Calculations on O-site Se (Se_O) in bixbyite diindium trioxide (Ia-3) (charge +1, spin 1/2, about C1 symmetry, nucleus: In with 6 O at 2.11 to 2.27 Å, 4.48 Å from the atom with the most spin) with HSE06 (remark: this charge is never the stable one) yield a quadrupole coupling eQVzz/h of ¹¹⁵In of 137 MHz, a field-gradient asymmetry η of 0.72, a net spin on the atom (in its Voronoi cell) of 0.005 electrons, a net s spin on the atom (in its PAW sphere) of -0.002 electrons, a net p spin on the atom (in its PAW sphere) of 0.002 electrons and a net d spin on the atom (in its PAW sphere) of 0.005 electrons.